formula	space group	system	method	remark	result
C	Fd-3m, cubic	substitutional Mg atom (Mg_{C}), charge 0, spin 1, about C3v symmetry, nucleus: C with 3 C at 1.49 Å and 1 Mg at 1.83 Å, 3.02 Å from the atom with the most spin	PBEsol on HSE06 geometries	not a gapped ground state in this method	A_iso(¹³C) 7.00 MHz; ¹³C anisotropic hyperfine parameter b (A∥ = a + 2b) 7.37 MHz; net spin within the atom's Voronoi cell 0.124 electrons
4H-SiC	P6_3mc, hexagonal	N substituting for C next to a Si vacancy defect (N_{C}–Vac_{Si}), 4H polytype, charge -1, spin 1, on the hexagonal site of C and the quasi-cubic site of Si, about Cs symmetry, nucleus: C with 4 Si at 1.87 to 1.90 Å, 2.95 Å from the atom with the most spin, mean of 2 alike	PBEsol on HSE06 geometries	-	A_iso(¹³C) 5.54 MHz; ¹³C anisotropic hyperfine parameter b (A∥ = a + 2b) 2.90 MHz; net spin within the atom's Voronoi cell 0.051 electrons
α-Al2O3	-	C in an interstitial position (C_{i}), charge +1, spin 1/2, about C1 symmetry, nucleus: C with 2 O at 1.37 to 1.45 Å and 1 Al at 1.86 Å, part of the defect and with the most spin	r²SCAN on HSE06 geometries	this charge is never the stable one; in a test radical the isotropic part was over 25% off the all-electron value	A_iso(¹³C) 220 MHz; ¹³C anisotropic hyperfine parameter b (A∥ = a + 2b) 91.2 MHz
monoclinic HfO2	P21/c	C on O's site next to C on O's site, charge +1, spin 1/2, on the O site with 3 Hf at a mean 2.08 Å and the O site with 3 Hf at a mean 2.08 Å, about C1 symmetry, nucleus: C with 1 C at 1.30 Å and 3 Hf at 2.22 to 2.67 Å, part of the defect, 1.3 Å from the atom with the most spin	r²SCAN on HSE06 geometries	in a test radical the isotropic part was over 25% off the all-electron value	A_iso(¹³C) 21.2 MHz; ¹³C anisotropic hyperfine parameter b (A∥ = a + 2b) 24.8 MHz
β-Si3N4	-	C substituting for Si (C_{Si}), charge -1, spin 1/2, about C1 symmetry, nucleus: C with 3 N at 1.44 to 1.46 Å, part of the defect and with the most spin	DD-PBE0 on HSE06 geometries	this charge is never the stable one	A_iso(¹³C) 186 MHz; ¹³C anisotropic hyperfine parameter b (A∥ = a + 2b) 77.8 MHz; net spin within the atom's Voronoi cell 0.642 electrons
α-quartz SiO2	P3221	C on O's site next to interstitial Cu, charge 0, spin 1/2, about C1 symmetry, nucleus: C with 2 Si at 1.76 Å and 1 Cu at 1.82 Å, part of the defect and with the most spin	DD-PBE0 on HSE06 geometries	-	A_iso(¹³C) 76.7 MHz; ¹³C anisotropic hyperfine parameter b (A∥ = a + 2b) 61.8 MHz; net spin within the atom's Voronoi cell 0.753 electrons